Simulation summary

| formula | space group | case | theory | remark | result |
|---|---|---|---|---|---|
| ZrOs2 | P63/mmc | r2SCAN structure | r²SCAN+SOC + Boltzmann transport with a constant mean free path | the same calculation in r2SCAN missed its lab check | apparent carrier conc. n_Hall at 295 K (from magnitude of avg. R_H) 2.84 ×10²² cm⁻³; Hall mobility per nanometre of carrier mean free path (T = 295 K) 1.10 cm2/V·s |
| one Li atom on a free-standing h-BN monolayer with a four-atom vacancy (one N atom plus its three nearest neighbors removed) | - | where it lands, in a periodic sheet of 68 atoms | HSE06+rVV10 on r²SCAN+rVV10 geometries | - | energy of the highest occupied state referenced to the atom-side vacuum level -6.59 eV; lowest unoccupied molecular orbital (LUMO) energy with respect to the vacuum on the atom's side of the sheet -4.76 eV |
| O vacancy with added 2 H near the interface of amorphous SiO2 on amorphous InGaZnO4 (model 2) | - | 1.3 Å into the amorphous InGaZnO4 from interface 2 | HSE06 | one site in one model; the passivant doesn't stay bonded at the defect; this method missed its lab check | isotropic HFCC (115In) of the atom with the largest spin population, charge state +1 8917.5 MHz |
| Mo2N | I41/amd | vacancies created by randomly removing N atoms, 6.2 per 100 lattice sites, or 19% of the N sites, atoms at rest, averaged over directions | LDA + Kubo-Greenwood on PBEsol geometries | not checked against measurements; the perfect host distorts too; even the perfect host changes shape in PBEsol, so it may not keep this structure | electrical resistivity in the T → 0 limit 67.7 micro-ohm cm; ρ_res/c (c = defect concentration) 11 μΩ cm per % of sites |
| F-doped Σ11(113)[1-10] symmetric tilt grain boundary in bcc Mo | - | interstitial, 1.01 solute atoms per nm² | PBEsol + Landauer transport | the same calculation in r2SCAN missed its lab check on pure metals' clean boundaries; may not be converged | solute-induced increase in specific grain boundary resistance 0.046 fΩ m²; specific resistance (resistance × area) 0.863 fΩ m²; mean electron reflection probability 52.1 %; Landauer conductance per unit area 0.6036 ×10¹⁵ S/m² |
| clean NiSi(010) slab (Miller indices referred to the Pnma cell with b shortest) | - | Al atom (in CH3AlCl; bonded to C and Cl, and to Ni and Si of the surface) of reacted AlMe2Cl (split into CH3AlCl (on Ni and Si) and CH3 (on Si)), coverage 0.89 per nm² | RPBE ΔSCF on r²SCAN+rVV10 geometries | not checked against measurements; the thin slab distorts; the surface is metastable, as it has a lower form; other products may be lower | vacuum-referenced Al 2p3/2 BE shift (adsorbate-free substrate's work function added) from the vapor-phase Me2AlCl value for Al with bonds to 2 C and Cl -2.93 eV |
| free pair of neutral fluorine and lanthanum atoms | - | lowest electronic state found, spin-unrestricted | scalar-relativistic r²SCAN | spin-contaminated, so the true ground state's may differ | difference between the numbers of majority- and minority-spin electrons at 0.7 Å 2; difference between the numbers of majority- and minority-spin electrons at 0.8 Å 0.00; difference between the numbers of majority- and minority-spin electrons at 0.9 Å 0.00; difference between the numbers of majority- and minority-spin electrons at 1.2 Å 0.00; difference between the numbers of majority- and minority-spin electrons at 1.3 Å 0.00; difference between the numbers of majority- and minority-spin electrons at 1.4 Å 0.00 |
| wurtzite AlN | P63mc | Ge on N's site, net spin 1 μB at charge +4 and 2 μB at charge +3 | DD-r²SCAN | one charge is never the lowest (negative U); an unsure charge correction; such values missed their lab check | Franck–Condon relaxation energy in charge state +4 after a vertical transition from charge state +3 0.98 eV; Huang–Rhys factor on the q = +4 potential energy surface, starting from the q = +3 structure 36; ħΩ (charge +4, +4/+3 configuration coordinate) 23 meV; Franck–Condon relaxation energy in charge state +3 after a vertical transition from charge state +4 1.98 eV; Huang–Rhys factor on the q = +3 potential energy surface, starting from the q = +4 structure 73; ħΩ (charge +3, +4/+3 configuration coordinate) 25 meV |
| AlSb | F-43m | extrinsic SF on (111) | r²SCAN | - | expansion normal to the fault plane 0.03 Å; potential energy offset for electrons across the fault, cation-face side minus anion-face side 0.006 eV |
| α-Al2O3 | - | Cd at the Al position, in its lowest form at each charge | r²SCAN | the supercell may bias an open shell's anisotropy; not checked against measurements | lowest eigenvalue of the elastic dipole tensor in charge state +1, with the Fermi level at the VBM (positive for lattice expansion) 15.2 eV; middle eigenvalue of the elastic dipole tensor, charge state +1, E_F at the valence band maximum (positive for lattice expansion) 15.2 eV; highest principal component of the elastic dipole tensor, P_max (charge state +1, Fermi level at the valence band maximum, positive for expansion of the host) 21.1 eV |
| gaseous Co(EtCp)2 | - | - | r²SCAN-D4//PBE0-D3(BJ) | a ground state's spin is unsure | energy of the quartet relative to the doublet 62.9 kJ/mol |
| amorphous SiO2 with 4.1 OH per 100 Å² of surface | - | reaction O-H* + SiMe2(tBu)(NMe2) → O-SiMe2(tBu)* + HNMe2 (SiMe2(tBu)(NMe2) = (tert-butyl)(dimethylamino)dimethylsilane), 1.45 nm² cell | optB88-vdW//r²SCAN+rVV10 | r2SCAN+rVV10 missed its lab check on barriers; a lower path may exist; one patch of a glass that a learned potential made; the slab has a lower form | E_a from the adsorbed state 0.71 eV; apparent barrier (transition state vs. separated reactants) -0.57 eV |
| an adlayer of cod on Pt(111) | - | 1.29 nm² cell, cod: 1,5-cyclooctadiene | rev-vdW-DF2 | not checked against measurements; a forced packing, past saturation | average adsorption energy per adsorbate at a coverage of 3.9 nm⁻² (negative if bound) -1.18 eV; average adsorption energy per adsorbate at a coverage of 4.7 nm⁻² (negative if bound) 0.38 eV |
| Pr-doped m-ZrO2 (P21/c), 6.25 cat% Pr, with 1.56% compensating O vacancies | - | stress-free, one quasi-random Zr30Pr2O63 cell | r²SCAN | - | mean static dielectric constant at fixed strain 20.7; smallest principal component of the clamped static dielectric tensor 17.2; intermediate principal value of the clamped static dielectric tensor 21.8; highest principal static k value at fixed strain 23.2 |
| gas-phase dissociative ionization e⁻ + MoCp2(NH2)2 → MoCp2(NH2) + NH2⁺ + 2 e⁻ | - | - | ωB97M-V//ωB97X-D3(BJ) | not checked against measurements | thermochemical threshold at 0 K 13.09 eV |
| amorphous In-Ga-Zn-O (In:Ga:Zn = 2:1:1) | - | In atom (bonded to 5 O at 2.11 to 2.18 Å), defect-free, quenched sample 4 | HSE06 on r²SCAN geometries | such values missed their lab check, which had only other elements; a learned potential made the glass | ¹¹⁵In quadrupolar coupling constant C_Q 285 MHz |